DFT results

Crystal; Space group; Theory; Formation energy [eV/atom]
Ba3Fe2Sc2Nb2As2N6S; I4/mmm; r2SCAN meta-GGA; -1.2
C₅Mn₁₂Mo₁₂; F-43m, no. 216; r2SCAN meta-GGA; 0.0